{"compound": "V_O + H near the interface of a-Al2O3 on a-InGaZnO4", "system": "6.6 Å from interface 2 on the amorphous InGaZnO4 side", "method": "HSE06", "remark": "one site in one model; includes a wider rearrangement of the stack; the passivant doesn't stay bonded at the defect; not checked against measurements", "E_B, positive when bound, relative to interstitial H 4.7 Å deep in amorphous InGaZnO4, E_F = E_CBM of amorphous InGaZnO4 [eV]": -0.39}
{"compound": "bare C54-TiSi2(001)", "system": "Cl atom (bonded to Al, and to Ti of the surface; one of 3 alike) of intact adsorbed AlCl3, coverage 0.64 per nm²", "method": "PBEsol ΔSCF on r2SCAN+rVV10 geometries", "remark": "not checked against measurements; the thin slab distorts; the surface is metastable, as it has a lower form; at best metastable, as a reacted form is lower; a bond of the surface opens", "Cl 2p3/2 core-electron binding energy shift (ΔCEBE) relative to Cl bound to Al in an isolated AlCl3 molecule once the adsorbate-free substrate's work function is added [eV]": -3.30}
{"compound": "wurtzite Al0.67Sc0.33N with C on 4.17% of the anion sites and O on 4.17% of the anion sites", "system": "stress-free, one quasi-random Al32Sc16C2N44O2 cell, single domain", "method": "r2SCAN+rVV10", "remark": "not checked against measurements", "elastic stiffness coefficient c11 (Voigt notation) [GPa]": 310, "elastic stiffness coefficient c12 (Voigt notation) [GPa]": 156, "elastic stiffness coefficient c13 (Voigt notation) [GPa]": 130, "elastic stiffness coefficient c33 (Voigt notation) [GPa]": 211, "elastic stiffness coefficient c44 (Voigt notation) [GPa]": 105}
{"compound": "alpha-Al2O3", "system": "copper interstitial (Cu_{i}), charge +2, spin 1/2, about Ci symmetry, nucleus: Al with 6 O at 1.81 to 1.99 Å and 1 Cu at 2.25 Å, 2.25 Å from the atom with the most spin, mean of 2 alike", "method": "PBEsol on HSE06 geometries", "²⁷Al quadrupolar coupling constant [MHz]": -2.14, "net spin within the atom's Voronoi cell [electrons]": -0.003}